Ta₂Zr₄SiC₄ (space group C2/m, No. 12) was studied in HSE06, where its cell volume per atom equals 14.5 Å^3/atom.
Within r2SCAN, Al₄Cu₂Fe (space group R3̄m, No. 166) (R-3m order with 100% unlike pairs) is found to have a cell parameter a of 4.080 angstrom, a c of 19.73 angstrom, a ρ of 5.094 g cm⁻³ and a ⟨d_NN⟩ of 2.444 angstrom.